With r²SCAN, we obtain for a neutral vacant Co site (VCo) in ZrWCoSi₂ [I4̄m2, No. 119] (25-atom supercell) a density of states within about 0.4 eV of the Fermi level of 0.663 states/eV per atom, a spin polarisation near the Fermi level of -17.27 %, a net spin moment of the cell of 9.025 μB and a largest spin moment on one atom of 1.502 μB.

With r2SCAN+D3(BJ), we obtain for a neutral vacant Se site (Va_{Se}) (next to 3 V) in PtV₂Se₆ [C2/m, No. 12] (27-atom supercell) a density of states within about 0.4 eV of the Fermi level of 0.321 states/eV per atom, a spin polarisation near the Fermi level of 69.71 %, a net spin moment of the cell of 8.045 μB and a largest spin moment on one atom of 1.646 μB.